First-principles data

With HSE06 hybrid DFT, we obtain for Ti2ZrSe5Te (#156) ((0001) in-plane biaxial strain of -1.5%) an electronic density of states near the Fermi level (within about 0.2 eV) of 0.142 states/eV per atom.